TiLaRbS4 (#11) by r2SCAN+rVV10 -> electron DOS effective mass 3.8 m0, conduction-band effective DOS at room temperature 1.9e+20 cm^-3, energy separation between the two lowest conduction bands 0.08 eV, hole effective mass 1.4 m0, mdh* 2.9 m0, effective density of states at the valence band edge at room temperature 1.3e+20 cm^-3
NpKGeO5 (#15) by r²SCAN -> E_hull 46 meV per atom, energy of cohesion 5.46 eV per atom, density 5.67 g cm⁻³, DFT+SOC formation energy -2.564 eV per atom
EuSeO3 (Pnma) by r²SCAN -> minimum Se–O interatomic distance 1.71 Å, minimum Eu–O interatomic distance 2.62 Å
Sn4GaCs3 (#59) by r²SCAN -> gallium 4s density of states at the Fermi energy per eV per gallium atom 0.002, gallium 4p density of states at the Fermi energy per eV per gallium atom 0.54, tin 5s density of states at the Fermi energy per eV per tin atom 0.023, tin 5p density of states at the Fermi energy per eV per tin atom 0.53
SnTi3Hf3 (#176) by r²SCAN -> N(EF) with SOC 0.78 per eV per atom
C7H14MnO12 (#2) by r2SCAN+U+rVV10 -> largest magnetic moment from the spin density integrated over an atomic sphere 4.23 μ_B
Ba5Pd2 (C2/c) by r²SCAN (remark: elastically unstable) -> elastic constant C44 9.9 GPa, elastic constant C55 9.6 GPa, elastic constant C66 -4.2 GPa, elastic constant C15 -0.5 GPa, elastic constant C25 -2.1 GPa, elastic constant C35 -3.0 GPa
Ir3Rh3V2 (#38) by r²SCAN -> cell volume per atom 14 Å³ per atom